- AuAgHg<sub>2</sub> (Pmm2): PBEsol ρ<sub>calc</sub> 15.61 g/cc, mean nearest-neighbor separation 2.934 Å, lattice parameter a 3.069 Å, lattice constant b 4.748 Å, length of lattice vector c 5.156 Å, mean distance d<sub>avg</sub> of the 12 nearest atoms from the Hg site 2.991 Å
- Y<sub>2</sub>Mn<sub>2</sub>O<sub>7</sub> (Fd-3m), -0.75% biaxial strain in the (001) plane: PBEsol ρ<sub>calc</sub> 5.599 g/cc, mean nearest-neighbor separation 1.961 Å, shortest Y–X distance (X in the first shell) 2.127 Å, longest center-to-vertex distance in the Y coordination polyhedron 2.127 Å, strain perpendicular to the (001) plane 0.594 %